Simulation summary

* HfO₂(-111) (monoclinic, chlorinated, terminal Cl 2.3/nm², bridging Cl 6.9/nm²), reaction Mo(PhEt)2 → Mo(PhEt)* + PhEt (Mo(PhEt)2 = bis(ethylbenzene)molybdenum), in-plane cell area 1.31 nm², pressure of the gas 10 Pa: transition-state theory on rev-vdW-DF2//r2SCAN+rVV10 (remark: this method missed its lab check on sticking probabilities; a lower path may exist; a spin crossing wasn't calculated; an electron probably moves on adsorption; includes the strain of a crowded layer; the saddle may be that of another motion) Arrhenius activation energy of the reaction from the adsorbed state (250 °C) 1.79 eV, log10 of the rate constant of the reaction from the adsorbed state in s⁻¹ (250 °C) -3.8
* methylated amorphous SiO₂ with 2.8 Si-CH₃/nm² and 1.4 OH/nm² (model of SiOCH), reaction O-H* + TiI4 → O-TiI3* + HI at a full inhibitor layer of (dimethylamino)trimethylsilane (bound by SiMe3(NMe2) + H* → SiC3H9* + C2H7N; 0.7 per nm²), in-plane cell area 1.45 nm², pressure of the gas 10 Pa: transition-state theory on rev-vdW-DF2//r2SCAN+rVV10 (remark: not checked against measurements; one patch of a glass that a learned potential made; the slab may have a lower form; with estimated vibrations) Arrhenius activation energy of the reaction from the adsorbed state (400 °C) 0.96 eV, log10 of the rate constant of the reaction from the adsorbed state in s⁻¹ (400 °C) 6.1, log10 of the reverse rate constant in s⁻¹ (400 °C) 9.1, Arrhenius activation energy of desorption of the gaseous product (400 °C) 0.22 eV, log10 of the rate constant of desorption of the gaseous product in s⁻¹ (400 °C) 12.5, log10 of the reaction probability per collision (400 °C) -8.2
* bare W(110), reaction Mo(cht)(CO)3 → C10H7MoO3* + H* (by C-H scission; Mo(cht)(CO)3 = tricarbonyl(cycloheptatriene)molybdenum) at a full inhibitor layer of butanethiol (bound by BuSH → C4H9S* + ½ H2; 6.1 per nm²), 1.48 nm² cell, gas at 10 Pa: transition-state theory on rev-vdW-DF2//r2SCAN+rVV10 (remark: not checked against measurements; from a constrained structure, not a true saddle; its electronic state is in doubt; the inhibitors move aside, over an unknown barrier; with estimated vibrations) Arrhenius activation energy of the reaction from the adsorbed state (250 °C) 7.30 eV, log10 of the rate constant of the reaction from the adsorbed state in s⁻¹ (250 °C) -61.0
* bare ruthenium(0001), reaction [C8H17S]* + Ru(EtCp)2 → EtCp* + [C8H17S]Ru(EtCp) (Ru(EtCp)2 = bis(ethylcyclopentadienyl)ruthenium) at a full inhibitor layer of 1-octanethiol (bound by OctSH → C8H17S* + ½ H2; 5.7 per nm²), in-plane cell area 1.57 nm², pressure of the gas 10 Pa: transition-state theory on rev-vdW-DF2//r2SCAN+rVV10 (remark: not checked against measurements; an inhibitor lifts off the surface, over an unknown barrier; from a constrained structure, not a true saddle; with estimated vibrations) Arrhenius activation energy of the reaction from the adsorbed state (250 °C) 8.03 eV, log10 of the rate constant of the reaction from the adsorbed state in s⁻¹ (250 °C) -64.5, log10 of the reaction probability per collision (250 °C) -80.3